DFT results

* hexagonal Sr2NiCuP2 in P-6m2, no. 187: HSE06 hybrid DFT incompressibility 75 GPa
* tetragonal manganese monotelluride (MnTe) in I-4m2, no. 119: HSE12s net spin moment 0.00 μ_B/atom
* orthorhombic Pd3Au3In2 in Pmmm, no. 47, -1.5% [001] uniaxial strain: DFT (PBEsol) (remark: doubtful: the k-mesh, or the interpolation on it, may be too coarse) D(E) averaged from about 0.2 eV below to about 0.2 eV above EF 0.376 states/eV per atom
* rhombohedral ordered Sn0.6Si0.4 in R3m, no. 160, +0.8% [11-20] uniaxial strain: GFN1-xTB (tight binding) strain energy Es 0.336 meV per atom, uniaxial stress (tension positive) 0.469 GPa
* rhombohedral Pd3Pt2Ni3 in R3m, no. 160, in the ferromagnetic phase: r2SCAN meta-GGA volume 13.7 Å³ per atom
* tetragonal W4Ru3Co in I4/mmm, no. 139: r2SCAN meta-GGA D_calc 15.88 g/cm3, average nearest-neighbour interatomic distance 2.699 Å, a 3.896 Å, c lattice constant 15.12 Å, mean W-site bond distance (CN = 14) 2.878 Å
* Cu2ZnSiS2Se2 in P1: DFT (PBEsol) electron band mass 0.15 mₑ
* tetragonal carbon diselenide (CSe2) in P42/mnm, no. 136, starting from the P41212 structure: GW (G0W0@r²SCAN) calculated energy band gap 4.82 eV
* cubic HfMnIrGe in F-43m, no. 216: DFT-LDA volume 14.1 Å³ per atom
* monoclinic antimony monophosphide (SbP) in C2/m, no. 12, at 0.5 GPa: DFT (PBEsol) D(E) averaged from about 0.2 eV below to about 0.2 eV above EF 0.235 states/eV per atom, avg. Fermi velocity vF 9.489 10⁵ m/s
* Li2CdPbO4 in P2/m: RPA@r²SCAN formation enthalpy -1.47 eV atom⁻¹
* Ti2WCo6Ni3 in R3m: DFT-LDA (remark: doubtful: it includes the strain energy of another functional's geometry) formation enthalpy -0.35 eV atom⁻¹
* tetragonal CoNiCu in P4/nmm, no. 129: EAM (force field) (remark: without LO-TO splitting) highest phonon wavenumber at q = 0 (without LO–TO splitting) 309 cm-1
* TiPt2Se6 in C2/m: r²SCAN+D3(BJ) volume 22.4 Å³ per atom
* tetragonal VAgCd2 in P4/mmm, no. 123: DFT (PBEsol) net spin moment 0.00 μ_B/atom
* triclinic AgHg2AlSe2S2 in P1, no. 1: HSE06 hybrid DFT calculated minimum direct band gap 1.287 eV